Simulation summary

LaSbAs2O8 (I-4, No. 82) | HSE06 (remark: doubtful: the cell and its end members may not have kept one structure) | E_mix (ref. LaAsO4 and SbAsO4, both I41/a): 9.327 meV atom⁻¹